DFT results

crystal	space group	system	functional	remark	result
Ga5AlAs3Sb3	R3, #146	-	revPBE	-	density of states within about 0.4 eV of the Fermi level 0.038 states/eV per atom
Hf3NbAlSi3	Pm, #6	-	SCAN	-	density of states within about 0.2 eV of the Fermi level 0.230 states/eV per atom
Pt3SSe5	P3m1, #156	uniaxial strain ε = -1% along [11-20]	PBE+D3(BJ)	-	density of states within about 0.2 eV of the Fermi level 0.213 states/eV per atom; energy relative to the unstrained cell 0.856 meV/atom; uniaxial stress, positive in tension -1.375 GPa
SnSi5Ge6	C2, #5	-	GGA-PBEsol	-	calculated band gap 0.4 eV
Mn3Fe4CdO12	C2/m, #12	-	PBE+U	-	lattice constant a 10.65 Å; lattice constant b 7.457 Å; lattice constant c 7.528 Å; β of the conventional cell 134.9 °
ordered GaSe0.5S0.5	P-6m2, #187	-1.2% (0001) biaxial strain	r2SCAN+rVV10	-	lattice constant a 3.623 Å; lattice constant c 15.90 Å; density 4.601 g/cm³; mean distance to the nearest neighbour 2.382 Å; shortest distance from Ga to its first shell of neighbours 2.342 Å; longest distance from Ga to its first shell of neighbours 2.437 Å
alpha-MgCl2	R-3m	-	PBE+D3(BJ)	without LO-TO splitting	highest zone-center phonon 348 cm-1
LaOBiS2	-	2D sheet, biaxial strain ε∥ = +0.8%	HSE06@PBE	-	calculated band gap 1.3 eV